formula & symmetry & method & remark & mixing energy relative to Hf2Zr3C2N3 and Hf2Zr3Si2N3 in the Immm structure [meV/atom] \\
\hline
CHf2N3SiZr3 & Imm2, No. 44 & vdW-DF-C09 & doubtful: it includes the strain energy of another functional's geometry & 45.71 \\